- LiCuCl4 (P21/c, no. 14): r²SCAN+rVV10 magnitude of C_Q(Cu) 82.8 MHz, highest-frequency Cu NQR line 41.4 MHz